First-principles data

With r2SCAN, we obtain for Hf6NbSn2 (P31m) a unit cell dimension a of 7.656 Å and a lattice parameter c of 3.884 Å. Calculations on the (100) surface plane of tetragonal ordered CdS<sub>0.4</sub>Se<sub>0.6</sub> (I-4m2) (film 8.5 angstroms in thickness) with Stillinger-Weber (force field) yield a surface energy per unit area of 0.8 J m⁻². With HSE06, we obtain for the (110) surface plane of tetragonal ordered ScIn<sub>0.8</sub>Ga<sub>0.2</sub> (P4/mmm) (film 9.0 angstroms in thickness) a work function φ of 3.8 eV. With r²SCAN+rVV10, we obtain for O substituting for C in V3C (Cmcm) (1 in 6) a ΔE<sub>sub</sub> of -1.6 eV. Calculations on the (10-11) surface of Fe4Co (P-3m1) (8.4 Å film) with PBEsol (remark: doubtful) yield an average nearest-neighbor distance of 2.358 Å, a film thickness measured between the outermost atomic centers of 8.172 Å and a min. internuclear distance of 2.288 Å. With r²SCAN+rVV10, we obtain for monoclinic Sn<sub>5</sub>O<sub>6</sub> (P2<sub>1</sub>/c) a unit cell dimension a of 13.54 Å, a cell parameter along the b axis of 4.845 Å, a lattice parameter c of 5.771 Å and a ∠(a, c) of the conventional cell of 91.94 deg. Calculations on Na at the Mg position (site 2 of 2) in orthorhombic ordered Mg<sub>0.75</sub>Cd<sub>0.25</sub>O (Pmn2<sub>1</sub>) (site fraction 1/12) with r2SCAN yield a calculated maximum bandgap in the neighbourhood of the Fermi energy of 2.576 eV and a calculated energy gap between occupied and unoccupied states of 0.000 eV. Calculations on a sheet of TaOI2 (C2/m) (1 layer) with HISS yield a calculated band gap of 2.2 eV. With HSE06, we obtain for a neutral Al vacancy (site 1 of 7) in monoclinic GaAl<sub>7</sub>N<sub>7</sub>As (Pm) (supercell size: 32 atoms, reference: pure elements) (remark: doubtful: it includes the strain energy of another functional's geometry) a defect formation energy of 7.3 eV. With r2SCAN, we obtain for Mn substituting for Pd in PdAl (P213) (1 in 32) an electronic DOS in a window of about ±0.4 eV centered on the Fermi energy of 0.217 states/eV per atom, a spin polarization near the Fermi level of -8.59 %, a total spin magnetic moment of the cell of 4.245 Bohr magnetons and a highest spin moment of any atom of 3.935 Bohr magnetons. With TASK, we obtain for the (110) surface plane of tetragonal TiTaNbRu<sub>3</sub> (P4mm) (film 8.6 angstroms in thickness) a work function φ of 4.3 eV. Calculations on neutral antisite Ca on the Te sublattice in tetragonal ordered Sr<sub>0.5</sub>Ca<sub>0.5</sub>Te<sub>2</sub> (P4/nbm) (24-site supercell) with AM05 yield a calculated maximum bandgap in the neighbourhood of the Fermi energy of 0.350 eV and a calculated energy gap between occupied and unoccupied states of 0.350 eV. With LDA, we obtain for Ca at the Rb position in trigonal Rb<sub>2</sub>HfF<sub>6</sub> (P-3m1) (site fraction 1/6) (remark: doubtful) a total spin magnetic moment of the cell of 0.001 Bohr magnetons and a highest spin moment of any atom of 0.000 Bohr magnetons. With HSE06, we obtain for the (110) surface of TiPdNiAl (F-43m) (12.8 Å film) a calculated band gap of 0.0 eV. With PET-OMat-S (machine-learned potential), we obtain for Co at the Pt position in rhombohedral RuPt<sub>2</sub>Al<sub>4</sub> (R-3m) (site fraction 1/8) a ΔE<sub>sub</sub> of 1.6 eV. With LDA, we obtain for tetragonal Ba<sub>2</sub>Sr<sub>4</sub>MgIn (P4mm) an electronic DOS in a window of about ±0.4 eV centered on the Fermi energy of 1.015 states/eV per atom. Calculations on Fe at the Ti position (8-fold site) in hexagonal Ti<sub>5</sub>Ge<sub>3</sub> (P6<sub>3</sub>/mcm) (site fraction 1/20) with PBEsol yield a ΔE<sub>sub</sub> of 1.1 eV. Calculations on hexagonal HfRe<sub>2</sub> (P6<sub>3</sub>/mmc) with AM05 yield an electronic DOS in a window of about ±0.4 eV centered on the Fermi energy of 0.860 states/eV per atom. With HSE06, we obtain for MnFe2Pt (I4/mmm) (remark: not the ground state) an electronic DOS in a window of about ±0.2 eV centered on the Fermi energy of 0.454 states/eV per atom, a spin polarization near the Fermi level of -53.66 % and a highest spin moment of any atom of 3.914 Bohr magnetons. With HSE06+D3(BJ), we obtain for the neutral point defect Va_Se (next to 1 Mo and 2 Re) in orthorhombic Mo₃ReS₄Se₄ (Pmm2) (24-atom cell, from the pure elements) (remark: doubtful: it includes the strain energy of another functional's geometry) a defect formation energy of 2.2 eV. With PBEsol, we obtain for a neutral Al self-interstitial in monoclinic InGa<sub>5</sub>AlSb<sub>7</sub> (Cm) (supercell size: 42 atoms, reference: pure elements) (remark: doubtful: it relaxed to a cell whose proportions differ from the given one's by over 8%) a defect formation energy of 1.3 eV. Calculations on Ti at the Cd position in chalcopyrite CdGeP<sub>2</sub> (site fraction 1/8) with PBEsol yield a calculated energy gap between occupied and unoccupied states of 0.130 eV. With LDA, we obtain for the (100) surface plane of tetragonal Ag<sub>3</sub>In (I4/mmm) (film 8.3 angstroms in thickness) (remark: doubtful) an electronic DOS in a window of about ±0.2 eV centered on the Fermi energy of 0.314 states/eV per atom. Calculations on the (101) surface of ZrRh5Al4 (P4/mmm) (8.7 Å film) with HISS yield a calculated band gap of 0.0 eV.